Calculated properties

Formula & Symmetry & Functional & Remark & Energy of mixing from InAl4Sb5 and InAl4P5 in the Cm structure [meV/atom] \\
\hline
Al$_4$InPSb$_4$ & Cm & LDA (VWN) & doubtful: it includes the strain energy of another functional's geometry & 21.77 \\